Calculations on Li2NbO6Ta (R-3, rhombohedral) ((0001) biaxial strain, ε = -1.5%) with PBE yield a strain energy per atom of 4.196 meV per atom and an average in-plane stress (tensile positive) of -3.837 GPa. With PET-MAD-S 1.6 (machine-learned potential), we obtain for Mo4Ag (Fmmm) (+3% uniaxial strain along [010]) a strain energy per atom of 8.904 meV per atom and a uniaxial stress σ (positive in tension) of 6.017 GPa. Calculations on In2O4Pb (Ama2, orthorhombic) (+2.25% shear deformation between [001] and [010]) with PBEsol yield a strain energy per atom of 0.320 meV per atom and a shear stress τ of 0.250 GPa. Calculations on In2TeS (Ima2) (-2.4% biaxial strain in the (001) plane) with PBEsol yield a strain energy per atom of 6.280 meV per atom and an average in-plane stress (tensile positive) of -1.539 GPa. Calculations on a sheet of MoSe2 (-1.5% biaxial strain in its plane) with PBE yield a strain energy per atom of 6.517 meV per atom and a mean normal membrane stress (tension positive) of -2.140 N/m. Calculations on HfO2 (P4_2/nmc, tetragonal) (+2% [001] uniaxial strain, lateral dimensions fixed) with PBE yield a strain energy per atom of 3.683 meV per atom and a uniaxial stress σ (positive in tension) of 5.075 GPa. Calculations on CaPSY (P4/mmm, tetragonal) (under biaxial strain of -2.4% in the (100) plane, other dimensions fixed) with MACE-MPA-0 (machine-learned potential) yield a strain energy per atom of 14.05 meV per atom and an average in-plane stress (tensile positive) of -4.317 GPa. Calculations on a nanosheet of Ga2SeTe (εxx = +4.5%, other strain components zero, x ∥ shortest lattice vector) with PET-OMat-S+D3(BJ) (machine-learned potential) yield a strain energy per atom of 12.73 meV per atom and a σ2D (uniaxial, tensile positive) of 2.547 N/m. With PET-MAD-S 1.6 (machine-learned potential), we obtain for Ge2Sb2Te5 (Cm, monoclinic) (uniaxial [001] strain of +3%) a strain energy per atom of 4.188 meV per atom and a uniaxial stress σ (positive in tension) of 1.358 GPa. Calculations on CMo3N3Ti (P3m1, trigonal) ((0001) biaxial strain, ε = +1.6%) with PET-OMAD-S (machine-learned potential) yield a strain energy per atom of 8.950 meV per atom and an average in-plane stress (tensile positive) of 8.897 GPa. With PET-OMat-S+D3(BJ) (machine-learned potential), we obtain for Cl12Cs4LiNaSb2 (I4/mmm, tetragonal) (-3% [001] uniaxial strain, lateral dimensions fixed) a strain energy per atom of 5.118 meV per atom and a uniaxial stress σ (positive in tension) of -1.899 GPa. With PET-OMat-S (machine-learned potential), we obtain for Co8IrTa2Ti (Cm, monoclinic) (under biaxial strain of +2% in the (001) plane, other dimensions fixed) a strain energy per atom of 14.69 meV per atom and an average in-plane stress (tensile positive) of 9.412 GPa. With PET-OMat-S (machine-learned potential), we obtain for Hf2ZrTi2N5 (R3m) (+1.5% biaxial strain in the (0001) plane, other dimensions held) a strain energy per atom of 8.533 meV per atom and an average in-plane stress (tensile positive) of 8.042 GPa. With PBE, we obtain for In8AsPSb6 (Imm2) (+1.5% uniaxial strain along [100], other dimensions held) a strain energy per atom of 1.598 meV per atom and a uniaxial stress σ (positive in tension) of 0.983 GPa. Calculations on InN3Sc2 (C2/m, monoclinic) (uniaxial [001] strain of -1.5%) with PET-OMat-S (machine-learned potential) yield a strain energy per atom of 2.501 meV per atom and a uniaxial stress σ (positive in tension) of -4.481 GPa. With LDA, we obtain for a nanosheet of In2S4Zn (-3% uniaxial strain along the shortest lattice vector) a strain energy per atom of 5.049 meV per atom and a σ2D (uniaxial, tensile positive) of -3.039 N/m.